Computed values

Q: What does r2SCAN give for Al replacing Ga, plus added H, near the interface of an amorphous Al2O3 layer on amorphous InGa3Zn2O8 (2.1 Å into the amorphous InGa3Zn2O8 from interface 1) (remark: one site in one model; this method missed its lab check)?
A: The O–H bond length in charge state +1 is 0.999 Å, the O-H stretch harmonic vibrational frequency in the +1 charge state is 3087 cm^-1, the anharmonic oxygen-hydrogen stretching wavenumber, charge +1 is 2739 cm^-1, the harmonic O-D stretch wavenumber at charge state +1 is 2248 cm^-1 and the anharmonic O–D stretching-mode wavenumber (q = +1) is 2066 cm^-1.

Q: What does r2SCAN give for a Ga dangling bond (backed by three N) with added OH near the interface of Al2SiO5 on GaN(0001) (0.8 Å into the GaN from interface 1, the Ga face, (0001), of GaN against Al2SiO5) (remark: one site in one model; the passivant also bonds to other atoms; this method missed its lab check)?
A: The O–H bond length in charge state 0 is 0.966 Å, the O-H stretch harmonic vibrational frequency in the 0 charge state is 3707 cm^-1, the anharmonic oxygen-hydrogen stretching wavenumber, charge 0 is 3518 cm^-1, the harmonic O-D stretch wavenumber at charge state 0 is 2699 cm^-1 and the anharmonic O–D stretching-mode wavenumber (q = 0) is 2598 cm^-1.

Task: estimate the r2SCAN result for a Si dangling bond (backed by two Si and one Ge, a model of the Pb1 centre) with added OH near the interface of SiO2 on Si0.75Ge0.25(001) coherently strained to Si (1.0 Å into the Si0.75Ge0.25 from interface 1) (remark: one site in one model; this method missed its lab check).
Answer: O–H bond length in charge state 0 0.967 Å, O-H stretch harmonic vibrational frequency in the 0 charge state 3595 cm^-1, anharmonic oxygen-hydrogen stretching wavenumber, charge 0 3334 cm^-1, harmonic O-D stretch wavenumber at charge state 0 2617 cm^-1 and anharmonic O–D stretching-mode wavenumber (q = 0) 2479 cm^-1

Task: estimate the r2SCAN result for Ge replacing Ga, plus added H, near the interface of an amorphous Al2O3 layer on amorphous InGaZnO4 (2.2 Å into the amorphous InGaZnO4 from interface 1) (remark: one site in one model; this method missed its lab check).
Answer: O–H bond length in charge state +2 0.988 Å, O-H stretch harmonic vibrational frequency in the +2 charge state 3277 cm^-1, anharmonic oxygen-hydrogen stretching wavenumber, charge +2 2955 cm^-1, harmonic O-D stretch wavenumber at charge state +2 2385 cm^-1 and anharmonic O–D stretching-mode wavenumber (q = +2) 2218 cm^-1

Task: estimate the r2SCAN result for a V_O–H complex near the Si(001)/HfO2 interface (0.3 Å into the amorphous HfO2 from interface 1, the upper (001) face of Si against HfO2) (remark: one site in one model; the passivant doesn't stay bonded at the defect; this method missed its lab check).
Answer: O–H bond length in charge state +3 0.971 Å, O-H stretch harmonic vibrational frequency in the +3 charge state 3646 cm^-1, anharmonic oxygen-hydrogen stretching wavenumber, charge +3 3435 cm^-1, harmonic O-D stretch wavenumber at charge state +3 2654 cm^-1 and anharmonic O–D stretching-mode wavenumber (q = +3) 2543 cm^-1

Task: estimate the r2SCAN result for W on In's site with added H near the interface of amorphous Al2O3 on bixbyite In2O3(001) (0.9 Å into the bixbyite In2O3 from interface 1) (remark: one site in one model; the passivant doesn't stay bonded at the defect; its depth differs with its charge; this method missed its lab check).
Answer: O–H bond length in charge state +4 0.974 Å, O-H stretch harmonic vibrational frequency in the +4 charge state 3569 cm^-1, anharmonic oxygen-hydrogen stretching wavenumber, charge +4 3352 cm^-1, harmonic O-D stretch wavenumber at charge state +4 2599 cm^-1 and anharmonic O–D stretching-mode wavenumber (q = +4) 2483 cm^-1

Q: What does r2SCAN give for O vacancy with added H near the amorphous HfO2/amorphous InGaZnO4 interface (2.4 Å into the amorphous InGaZnO4 from interface 1) (remark: one site in one model; the passivant doesn't stay bonded at the defect; its depth differs with its charge; this method missed its lab check)?
A: The O–H bond length in charge state +3 is 0.979 Å, the O-H stretch harmonic vibrational frequency in the +3 charge state is 3513 cm^-1, the anharmonic oxygen-hydrogen stretching wavenumber, charge +3 is 3295 cm^-1, the harmonic O-D stretch wavenumber at charge state +3 is 2557 cm^-1 and the anharmonic O–D stretching-mode wavenumber (q = +3) is 2442 cm^-1.

Q: What does r2SCAN give for Hf replacing In, plus added H, near the interface of an amorphous HfO2 layer on amorphous In3GaZn2O8 (3.1 Å into the amorphous In3GaZn2O8 from interface 1) (remark: one site in one model; this method missed its lab check)?
A: The O–H bond length in charge state +2 is 0.983 Å, the O-H stretch harmonic vibrational frequency in the +2 charge state is 3319 cm^-1, the anharmonic oxygen-hydrogen stretching wavenumber, charge +2 is 3004 cm^-1, the harmonic O-D stretch wavenumber at charge state +2 is 2416 cm^-1 and the anharmonic O–D stretching-mode wavenumber (q = +2) is 2251 cm^-1.

Task: estimate the r2SCAN result for an O vacancy with added 2 H near the interface of amorphous HfO2 on amorphous InGaZn4O7 (2.7 Å into the amorphous InGaZn4O7 from interface 1) (remark: one site in one model; the passivant doesn't stay bonded at the defect; this method missed its lab check).
Answer: O–H bond length in charge state +4 1.001 Å, O-H stretch harmonic vibrational frequency in the +4 charge state 3037 cm^-1, anharmonic oxygen-hydrogen stretching wavenumber, charge +4 2628 cm^-1, harmonic O-D stretch wavenumber at charge state +4 2211 cm^-1 and anharmonic O–D stretching-mode wavenumber (q = +4) 2002 cm^-1

Q: What does r2SCAN give for a Ga vacancy with added H near the interface of amorphous SiO2 on amorphous InGaZnO4 (model 2) (2.4 Å into the amorphous InGaZnO4 from interface 1) (remark: one site in one model; this method missed its lab check)?
A: The O–H bond length in charge state +2 is 0.987 Å, the O-H stretch harmonic vibrational frequency in the +2 charge state is 3349 cm^-1, the anharmonic oxygen-hydrogen stretching wavenumber, charge +2 is 3059 cm^-1, the harmonic O-D stretch wavenumber at charge state +2 is 2438 cm^-1 and the anharmonic O–D stretching-mode wavenumber (q = +2) is 2286 cm^-1.

Q: What does r²SCAN+rVV10 give for an O dangling bond (backed by one Hf) with added H near the interface of amorphous HfO2 on monolayer WSe2 (1.3 Å into the amorphous HfO2 from interface 1) (remark: one site in one model; this method missed its lab check)?
A: The O–H bond length in charge state 0 is 0.974 Å, the O-H stretch harmonic vibrational frequency in the 0 charge state is 3528 cm^-1, the anharmonic oxygen-hydrogen stretching wavenumber, charge 0 is 3256 cm^-1, the harmonic O-D stretch wavenumber at charge state 0 is 2568 cm^-1 and the anharmonic O–D stretching-mode wavenumber (q = 0) is 2426 cm^-1.

Q: What does r2SCAN give for an O dangling bond (backed by one Si) with added H near the interface of SiO2 on Si(001) (4.0 Å into the amorphous SiO2 from interface 1) (remark: one site in one model; this method missed its lab check)?
A: The O–H bond length in charge state 0 is 0.963 Å, the O-H stretch harmonic vibrational frequency in the 0 charge state is 3777 cm^-1, the anharmonic oxygen-hydrogen stretching wavenumber, charge 0 is 3592 cm^-1, the harmonic O-D stretch wavenumber at charge state 0 is 2749 cm^-1 and the anharmonic O–D stretching-mode wavenumber (q = 0) is 2651 cm^-1.

Q: What does ωB97X-D3(BJ) give for gaseous Hthd (name: 2,2,6,6-tetramethyl-3,5-heptanedione (enol))?
A: The bond length between O and H is 1.009 Å.

Task: estimate the r2SCAN result for an O vacancy with added H near the interface of amorphous HfO2 on amorphous InGa3Zn2O8 (0.1 Å into the amorphous HfO2 from interface 2) (remark: one site in one model; the passivant doesn't stay bonded at the defect; this method missed its lab check).
Answer: O–H bond length in charge state +3 1.023 Å, O-H stretch harmonic vibrational frequency in the +3 charge state 2568 cm^-1, anharmonic oxygen-hydrogen stretching wavenumber, charge +3 1940 cm^-1, harmonic O-D stretch wavenumber at charge state +3 1870 cm^-1 and anharmonic O–D stretching-mode wavenumber (q = +3) 1541 cm^-1

Task: estimate the r2SCAN result for missing O atom with 2 H atoms added, near the boundary of amorphous Al2O3 on amorphous SiO2 (0.6 Å into the amorphous Al2O3 from interface 1) (remark: one site in one model; this method missed its lab check).
Answer: O–H bond length in charge state +2 0.967 Å, O-H stretch harmonic vibrational frequency in the +2 charge state 3716 cm^-1, anharmonic oxygen-hydrogen stretching wavenumber, charge +2 3539 cm^-1, harmonic O-D stretch wavenumber at charge state +2 2705 cm^-1 and anharmonic O–D stretching-mode wavenumber (q = +2) 2611 cm^-1

Task: estimate the r2SCAN result for interstitial H in amorphous In-Ga oxide (In:Ga = 1:1) (charge 0, as a hydroxyl whose O is bonded to Ga at 2.15 Å, Ga at 2.17 Å, In at 2.31 Å, with the next O 2.16 Å from H) (remark: a learned potential made the glass).
Answer: length of the O–H bond 0.968 Å and Bader charge on H 0.55 e

Task: estimate the r2SCAN result for Sn on Zn's site with added H near the interface of amorphous Al2O3 on amorphous InGaZn4O7 (2.3 Å into the amorphous InGaZn4O7 from interface 1) (remark: one site in one model; this method missed its lab check).
Answer: O–H bond length in charge state +3 0.988 Å, O-H stretch harmonic vibrational frequency in the +3 charge state 3246 cm^-1, anharmonic oxygen-hydrogen stretching wavenumber, charge +3 2922 cm^-1, harmonic O-D stretch wavenumber at charge state +3 2363 cm^-1 and anharmonic O–D stretching-mode wavenumber (q = +3) 2194 cm^-1

Task: estimate the r2SCAN result for W replacing In, plus added H, near the interface of an amorphous Al2O3 layer on amorphous In3GaZn2O8 (6.5 Å into the amorphous In3GaZn2O8 from interface 1) (remark: one site in one model; this method missed its lab check).
Answer: O–H bond length in charge state +4 0.995 Å, O-H stretch harmonic vibrational frequency in the +4 charge state 3117 cm^-1, anharmonic oxygen-hydrogen stretching wavenumber, charge +4 2725 cm^-1, harmonic O-D stretch wavenumber at charge state +4 2269 cm^-1 and anharmonic O–D stretching-mode wavenumber (q = +4) 2067 cm^-1

Task: estimate the r2SCAN result for a Si dangling bond (backed by two O and one Ge) with added OH near the interface of SiO2 on Ge(001) (1.1 Å into the amorphous SiO2 from interface 2) (remark: one site in one model; this method missed its lab check).
Answer: O–H bond length in charge state 0 0.969 Å, O-H stretch harmonic vibrational frequency in the 0 charge state 3632 cm^-1, anharmonic oxygen-hydrogen stretching wavenumber, charge 0 3402 cm^-1, harmonic O-D stretch wavenumber at charge state 0 2644 cm^-1 and anharmonic O–D stretching-mode wavenumber (q = 0) 2523 cm^-1

Task: estimate the r2SCAN result for a Si dangling bond (backed by one Ge, one O and one Si) with added OH near the interface of HfO2/SiO2 on Si0.5Ge0.5(001) strained to Si (0.6 Å into the Si0.5Ge0.5 from interface 1, the upper (001) face of Si0.5Ge0.5 against SiO2) (remark: one site in one model; this method missed its lab check).
Answer: O–H bond length in charge state 0 0.962 Å, O-H stretch harmonic vibrational frequency in the 0 charge state 3797 cm^-1, anharmonic oxygen-hydrogen stretching wavenumber, charge 0 3621 cm^-1, harmonic O-D stretch wavenumber at charge state 0 2764 cm^-1 and anharmonic O–D stretching-mode wavenumber (q = 0) 2670 cm^-1

Task: estimate the r2SCAN result for a regular C-C bond with added H near the interface of SiO2 on the polar faces of 4H-SiC (model 4) (1.1 Å into the 4H-SiC from interface 1, the Si face, (0001), of 4H-SiC against SiO2) (remark: one site in one model; the passivant doesn't stay bonded at the defect; this method missed its lab check).
Answer: O–H bond length in charge state +1 1.008 Å, O-H stretch harmonic vibrational frequency in the +1 charge state 2914 cm^-1, anharmonic oxygen-hydrogen stretching wavenumber, charge +1 2494 cm^-1, harmonic O-D stretch wavenumber at charge state +1 2121 cm^-1 and anharmonic O–D stretching-mode wavenumber (q = +1) 1905 cm^-1

Task: estimate the r2SCAN result for an O vacancy with added H near the interface of amorphous Al2O3 on β-Ga2O3(-201) (1.1 Å into the amorphous Al2O3 from interface 1) (remark: one site in one model; the passivant doesn't stay bonded at the defect; this method missed its lab check).
Answer: O–H bond length in charge state +3 1.008 Å, O-H stretch harmonic vibrational frequency in the +3 charge state 2909 cm^-1, anharmonic oxygen-hydrogen stretching wavenumber, charge +3 2444 cm^-1, harmonic O-D stretch wavenumber at charge state +3 2118 cm^-1 and anharmonic O–D stretching-mode wavenumber (q = +3) 1883 cm^-1